| crystal | space group | system | functional | remark | result |
|---|---|---|---|---|---|
| Ir | Fm-3m | (111) cleavage through a layer of substitutional Se on Ir sites, Se areal density 3.91 nm⁻², i.e. 1 per 4 in-plane primitive cells, uncharged cell, interlayer spacing 2.22 Å at the cut | r²SCAN | this method missed its lab check | change in the relaxed work of separation per Se atom (its segregation energy from the crystal to the new surface, negative if it embrittles) -2.92 eV; relative change in the relaxed work of separation (from the pure crystal's) -36.3 % |
| Lu-doped polar orthorhombic HfO2 (Pca2₁) with Lu on 6.25% of cation sites and charge-compensating vacancies on 1.56% of O sites | - | -2% biaxial strain relative to the polar phase's (001) plane, lowest-energy orientation for this phase, one Hf30Lu2O63 SQS cell | r2SCAN+rVV10 | not checked against measurements | energy relative to the polar Pca21 film -25.3 meV per formula unit |
| HfSiO4 | I41/amd | vacancy of Si, charge +2, spin 2, about Cs symmetry, nucleus: O with 2 Hf at 2.08 to 2.13 Å and 1 O at 2.20 Å, with the most spin | HSE06 | a lower, rearranged state exists; the state is in doubt | net p spin on the atom (in its PAW sphere) 0.701 electrons |
| interstitial O near the HfO2/Ge(001) interface | - | 0.5 Å into the Ge from interface 1, the upper (001) face of Ge against HfO2, bonded to 2 Ge at charge +2, bonded to 1 Ge + 1 Hf at charge -2 | r²SCAN | one site in one model; a metastable level in HSE06; the defect moves or rebonds away from this site; its depth differs with its charge; the same calculation in HSE06 missed its lab check | transition level above valence band of Ge (-1/-2) 0.10 eV |
| a-InZnO (In:Zn = 2:1) | - | O atom (bonded to 2 In and 2 Zn; 2.70 Å from the defect) at an O vacancy holding one H (charge +1; as H on metal; the missing O was bonded to 2 In and 2 Zn; nearest metals Zn at 2.2 Å, Zn at 2.3 Å, In at 2.3 Å, In at 2.6 Å and In at 3.0 Å) | HSE06 on r2SCAN geometries | such values missed their lab check; a learned potential made the glass | quadrupole coupling C_Q of ¹⁷O -3.03 MHz |
| hydroxylated hexagonal La2O3(0001) at a coverage of 10.0 OH per nm² | - | reaction O-H* + O-AlMe2* → (O)2AlMe* + CH4 (later ligand exchange; following O-H* + AlMe3 → O-AlMe2* + CH4; the grafted Al is bonded to one O and one OH of the surface), 1.20 nm² surface cell | rev-vdW-DF2//r2SCAN+rVV10 | not checked against measurements; may be largely strain; other bonds change too | reaction energy (to the separated products) -0.12 eV; reaction energy (to the adsorbed products, before desorption) -0.27 eV; desorption energy of the gaseous product 0.15 eV |
| SiO2 | - | Si primary knock-on atom (PKA), α-quartz structure, PKA coordinated by 4 O, 180-atom supercell, T = 0 K, recoil direction ~3° from [11-20] and 56° from the direction to a bonded neighbor, impact parameter 0.3 Å to the Si atom 4.9 Å ahead, single trajectory at a PKA energy of 35.7 eV | r2SCAN molecular dynamics | - | distance of the struck atom from its site (at 415.09 fs) 1.26 Å |
| AlInP₂ | #115 | bismuth substituting for aluminum | HSE06 | - | zero phonon line (electron capture at charge +1) 1.35 eV; relaxation energy (electron capture at charge +1) 0.19 eV; mean phonon energy (electron capture at charge +1) 39 meV; lower bound on the Huang Rhys factor (electron capture at charge +1) 4.8; classical barrier to nonradiative capture (electron capture at charge +1) 1.81 eV; emission peak if radiative (electron capture at charge +1) 1.17 eV |
| the product complex of the gas-phase ligand exchange Rh(C2H5)2Cl + Zn(C2H5)2 → Rh(C2H5)3 + Zn(C2H5)Cl | - | singlet | ωB97X-D3(BJ) | - | entropy at 298 K and 1 bar relative to the separated reactants -214.8 J/(mol K); Rh-Zn distance (additional bond between the two reactants) 2.50 Å; Rh-Zn Mayer bond order (additional bond between the two reactants) 0.22; Rh-C distance (additional bond between the two reactants) 2.37 Å; Rh-C Mayer bond order (additional bond between the two reactants) 0.21; Rh-H distance (additional bond between the two reactants) 1.94 Å |
| a-InGaO (In:Ga = 3:1) | - | In atom (bonded to 7 O; to 6 O without the defect; 2.82 Å from the defect) at interstitial H (charge -1; as a hydroxyl; nearest metals In at 2.5 Å, In at 2.5 Å, In at 2.6 Å, In at 2.8 Å and In at 3.2 Å) | r²SCAN | such values missed their lab check, which had only other elements; a learned potential made the glass; metals trap two of the electrons, and in HSE06 such forms are almost never as stable as charge +1; includes a lasting rearrangement of the glass; the sign means little, as η is near 1 | quadrupole coupling C_Q of ¹¹⁵In 119 MHz; field-gradient asymmetry η 0.93 |
| reaction Ru(CH3)Cp(CO)2* → Ru(cyclo[CCHCHCHCH])(CH3)(CO)2* + H* on Ru(0001) precovered with 1.9 (Cp) per nm² | - | surface cell area 1.59 nm² | harmonic transition-state theory on r2SCAN+rVV10//rev-vdW-DF2 | the same calculation in rev-vdW-DF2 missed its lab check on clean surfaces' barriers; may be too fast, as any rise to the separated fragments isn't counted | log10 of the forward rate constant in s⁻¹ (200 °C) 11.0; log10 of the forward rate constant in s⁻¹ (300 °C) 11.3; log10 of the forward rate constant in s⁻¹ (400 °C) 11.5; log10 of the reaction probability per collision from the gas (300 °C, if the layer doesn't block it) 0.0 |
| amorphous multicomponent oxide with In, Ga and Zn cations in a mole ratio of 1:4:1 | - | Ga atom (neighbours O at 1.81, 1.85 and 1.87 Å; H at 1.63 Å; nearest metal Ga at 3.00 Å; 1.63 Å from the defect) at an O vacancy holding two H (charge +2; as one H on metal and a hydroxyl; the missing O was bonded to 3 Ga and 1 Zn; nearest metals Ga at 1.8 Å, Ga at 2.0 Å, Ga at 2.4 Å, Zn at 2.7 Å and Ga at 3.5 Å) | r²SCAN | not checked against measurements; a learned potential made the glass; without the cell's charged background, about 0.2 eV higher per unit of positive charge; with the core hole its sign may differ | initial-state Ga 1s binding-energy shift (relative to its element's mean in the defect-free film) 0.23 eV; initial-state Ga 1s binding-energy shift (relative to the same atom without the defect) 0.31 eV |
| the product complex of the gas-phase abstraction MoF5 + SiCl3 → MoF4 + SiCl3F | - | triplet | ωB97X-D3(BJ) | - | entropy at 298 K and 1 bar relative to the separated reactants -158.1 J/(mol K); total Hirshfeld charge on the first reactant's atoms -0.28 e; net spin population on the first reactant's atoms 1.99 |
| anatase TiO2 | - | Co dopant on a Ti site (CoTi), charge +1, spin 1, about Cs symmetry, nucleus: Co with 6 O at 1.77 to 1.94 Å, part of the defect and with the most spin | r2SCAN on HSE06 geometries | transition-metal guests' couplings missed their lab check; a lower, rearranged state exists; the orbital term is left out, and may be large; in a test radical the isotropic part was over 25% off the all-electron value | isotropic ⁵⁹Co hyperfine coupling a -86.6 MHz; axial ⁵⁹Co hyperfine coupling b (A∥ = a + 2b) -55.1 MHz |
| Si | - | Te at a substitutional site neighboring Au at a substitutional site (TeSi–AuSi), charge 0, spin 1/2, about Cs symmetry, nucleus: Si with 4 Si at 2.36 to 2.37 Å, 3.81 Å from the atom with the most spin, mean of 2 alike | DD-PBE0 on HSE06 geometries | - | net spin on the atom (in its Voronoi cell) 0.042 electrons |
| Co segregant at the N-terminated Rh(111)/WC-type TaN(0001) coincidence interface | - | interfacial solute density of one atom per 1.00 nm², 16:13 surface cells in coincidence at 13.9°, TaN side strained by 1.5% and 1.5% | RPBE | the same calculation in r2SCAN missed its lab check; an idealized interface, with no sites tried inside the TaN; the fracture surfaces are metastable | Rice-Wang change in the work of separation per solute atom (negative if embrittling) (solute on the Rh fracture surface) 0.12 eV |
| a Ga vacancy near the interface of Al2O3 on Ga-terminated GaAs(001) | - | 3.2 Å into the GaAs from interface 1, the upper cation-terminated (001) face of GaAs against Al2O3, at a site bonded to 4 As | HSE06 | one site in one model; includes a wider rearrangement of the stack; the defect moves or rebonds away from this site; not converged with the cell's size; this method missed its lab check | transition level above valence band of GaAs (+3/+1) 0.23 eV; transition level below conduction band of GaAs (+3/+1) 1.02 eV; transition level above valence band of amorphous Al2O3 (+3/+1) 2.98 eV; transition level below conduction band of amorphous Al2O3 (+3/+1) 2.46 eV; transition level above valence band of GaAs (+1/-3) 1.00 eV; transition level below conduction band of GaAs (+1/-3) 0.25 eV |
| hydroxylated wurtzite ZnO(0001), with 5.6 bridging OH per nm² | - | surface O atom (bonded to 2 H and Zn; donating 2 H bonds to O; 0.6 Å above the adsorbate-free surface's top heavy atom) beside reacted SiH2Cl2 (split into ClH2Si (on O) and Cl (on Zn)), coverage 0.92 per nm² | r2SCAN ΔSCF on r2SCAN+rVV10 geometries | its lab check passed, but had no case like this; the slab has an unscreened polarization field; the slab's own field lowers the top's lines by roughly 0.2 eV against the substrate's; other products may be lower | core-level O 1s binding energy (from the vacuum level of the adsorbate-free surface, calibrated to one measured line) 535.88 eV; core-level O 1s binding-energy shift (relative to the substrate's own line) 2.60 eV; initial-state part of the O 1s shift (relative to the substrate's own line) 0.81 eV |
| prereaction complex for gas-phase formation of RhH(SH)Cl(PF3) from RhCl(PF3) and H2S by oxidative addition (OA) | - | spin triplet | PBE0-D3(BJ)//ωB97X-D3(BJ) | not checked against measurements | enthalpy at 298 K relative to the separated reactants -72.9 kJ/mol |
| reaction Mo((CH3)3CN)2(N(CH3)2)2* → Mo((CH3)3CN)(N(CH3)2)2* + (CH3)3CN* on Mo/Si-terminated tetragonal MoSi2(110) | - | - | harmonic transition-state theory on RPBE//rev-vdW-DF2 | the reactant is unbound in this method, so this means little | log10 of the forward rate constant in s⁻¹ (200 °C) 6.6; log10 of the forward rate constant in s⁻¹ (300 °C) 7.6; log10 of the forward rate constant in s⁻¹ (400 °C) 8.3 |
| MFM capacitor at V = 0 (film: Pca21 Hf0.5Zr0.5O2 (001), both electrodes: Mo (110)) | - | N = 8 cation planes, ordered solid solution, bcc Mo coherently strained to the film, abrupt single-domain slab, P measured from cubic Fm-3m fluorite, one monolayer of Al in place of the top electrode's first plane, polarized toward the top interface | r2SCAN+rVV10 | not checked against measurements | shift of the top interface's electron barrier from the unmodified interface's -0.97 eV |
| ZnGaInO4 | P2/m | Si dopant on a Ga site neighboring a Li dopant on a Zn site (SiGa–LiZn), no cation disorder, net spin moment per supercell 1 μB in charge state +1 and 0 μB in charge state 0 | DD-r2SCAN | from an extrapolated curve; such barriers missed their lab check, and real ones can be far lower | Marcus capture barrier (electron capture at charge +1) 0.38 eV; classical capture barrier from the configuration-coordinate curves (hole capture at charge 0) 0.03 eV; Marcus capture barrier (hole capture at charge 0) 0.03 eV |
| vitreous ZnSnO3 | - | reaction Zn-O + HCl → Zn-Cl + H-O of one molecule with one Zn-O bond, at one 2 Å bond picked for a low transition state and for a low product, with the attacked Zn bonded to 4 O, and the leaving O to 1 Zn and 2 Sn at angles of 102° and 117° to the bond | rev-vdW-DF2 on r2SCAN+rVV10 geometries | the same calculation in r2SCAN+rVV10 missed its lab check on reaction energies; a learned potential made the glass; other bonds change too; the search is unsure in glasses with a metal; the molecule falls apart with no barrier; includes a lasting rearrangement of the glass | reaction energy (from the free gas and the empty glass, negative if favourable) -0.16 eV |
| clean (111) surface of Pt | - | reaction F* + BF2* → BF3 (ligand's removal by a reducing agent's fragment; following BF3 → BF2* + F*; the grafted B is bonded to one Pt of the surface), 1.07 nm² surface cell | rev-vdW-DF2//r2SCAN+rVV10 | not checked against measurements; its electronic state is in doubt; the saddle may be that of another motion | activation barrier 0.18 eV; reverse barrier (from the adsorbed products) 1.49 eV; overall barrier (largest rise from any state to a later one, desorption included) 0.18 eV |
| a-Ta2O5 functionalized with OH at 4.7 groups/nm² | - | O atom (in C7H12NOZr; bonded to H and Zr; accepting an H bond from O) of the adsorbed product of the step O-Zr(C5H5)(NMe2)2* + H2O → O-Zr(C5H5)(NMe2)(OH)* + HNMe2 (earlier: ZrCp(NMe2)3 binds at O-H and loses NMe2 as HNMe2), at a coverage of 0.79/nm² | r2SCAN on r2SCAN+rVV10 geometries | one small patch, and a learned potential made the glass; the surface is metastable, as it has a lower form; the product may have lower forms | Bader charge of O (ground state) -1.29 e; Bader charge of O (with the core hole, counting its charge) -0.78 e; adsorbate's gain of Bader electrons with the core hole (which overstates the charge transfer) 0.14 |
| bixbyite In2O3 | Ia-3 | Mo dopant on an In site (MoIn), C2-symmetric In site, charge +2, 1 unpaired electron, free-carrier scattering excluded, 1×10²⁰ defects cm⁻³, 300 K, RTA | PBEsol (partly with r2SCAN force constants) + T-matrix and Boltzmann transport | the same calculation in r2SCAN missed its lab check on dopants that give free carriers; the defect's scattering is probably a little low; leaves out scattering by the defect's spin or reorientation; the force constants are rough; sensitive to a small gap between the defect's levels | phonon frequency (below which 50% of the heat is carried) 1.3 THz; phonon mean free path (below which 50% of the heat is carried) 130 nm |
| amorphous Si30B8O72 (borosilicate glass, 4 B : 15 Si) | - | one H2O molecule, most stable site in a single supercell, center 2.14 Å from the nearest unperturbed host atom, shortest guest–host distance d(O–B) = 1.79 Å, static | r2SCAN+rVV10 | the glass is a bond-switching model | harmonic wavenumber of the guest with the glass held still (7th highest mode) 280 cm-1; harmonic wavenumber of the guest with the glass held still (8th highest mode) 210 cm-1; harmonic wavenumber of the guest with the glass held still (9th highest mode) 160 cm-1 |
| ZnO (P63mc) with I on 1.39% of the O sites (5.9×10²⁰ cm⁻³) | - | periodic array of neutral dopants, at the undoped r2SCAN lattice, no spin-orbit coupling | r²SCAN | the same calculation in HSE06 missed its lab check | optical effective mass along c (undoped host with as many electrons in rigid bands) 0.385 m_e; optical effective mass perpendicular to c (undoped host with as many electrons in rigid bands) 0.401 m_e |
| arsenic vacancy near the interface between Al2O3 and In-terminated InAs(001) | - | 8.2 Å into the InAs from interface 2, the lower cation-terminated (001) face of InAs against Al2O3, at a site bonded to 4 In | HISS | one site in one model; the same calculation in HSE06 missed its lab check | effective correlation energy U (charge +2) -0.51 eV; effective correlation energy U (charge +1) 1.03 eV; effective correlation energy U (charge 0) -0.19 eV |
| gaseous C2H4 | - | name: ethylene | G0W0@ωB97X-D3(BJ)//ωB97X-D3(BJ) | not checked against measurements | binding energy of occupied level 6 (counted from the highest, with levels of like energy grouped) 24.7 eV |
| Hf-site Zn in free-standing 1T-HfS2 single layer | - | - | HSE06 | such values missed their lab check | transition level above valence band (+2/0) 0.37 eV; transition level below conduction band (+2/0) 1.81 eV; transition level relative to the vacuum level (+2/0) -6.68 eV; transition level above valence band (0/-2) 1.17 eV; transition level below conduction band (0/-2) 1.01 eV; transition level relative to the vacuum level (0/-2) -5.88 eV |
| reaction of H3PO4 with Si(OH)3–OSi(OH)3 (model compound for SiO2) that cleaves the Si–O linkage in aqueous solution | - | +1 explicit H₂O, etchant 1 mol/L, alternative associative pathway (not the lowest-barrier one found) | ωB97M-V/C-PCM//B3LYP-D4 | this method missed its lab check | Gibbs energy barrier at 25 °C (largest rise from the reactants or any minimum reached first) 84.1 kJ/mol |